According to PBE+D4, the (100) surface of NaAuO2 in C2/m (11.9 Å film) (remark: doubtful: it includes the strain energy of another functional's geometry) has a γ_surf of 0.42 J/m2.
According to rVV10, the (10-10) surface of TiMoN2 in P-3m1 (12.2 Å film) has a DOS near EF (about ±0.2 eV) of 0.427 states/eV per atom.
At the DFT-LDA level, SnZr₂HfS₈ in #8 shows a computed Eg^dir of 0.805 eV.
According to r²SCAN+D3(BJ), a sheet of In3Se2S in Cm (2 layers) has a mean nearest-neighbor separation of 2.594 Å, a height difference Δz between the highest and lowest atoms of 13.77 Å and an avg. interlayer spacing of 8.372 Å.
According to PBE+D3(BJ), In3Al3S2Se4 in Cm has an atomic volume of 25.6 Å³ per atom.
At the PET-MAD-S 1.6+D3(BJ) (machine-learned potential) level, Al₂In₂N₃As in #6 shows an E_form of -0.59 eV/atom.
Measurements on Mg0.5Zn0.5O (alloy) find a band gap of 4.5 eV (film). At the HSE06@PBE level, MgZnO2 in Cm shows a computed band gap of 3.58 eV.
At the GGA-PBEsol level, the (010) surface of MnCoP in Pnma (5.1 Å film) (remark: doubtful) shows a DOS near EF (about ±0.2 eV) of 0.611 states/eV per atom and a spin polarisation of the electronic states near the Fermi level of -9.42 %.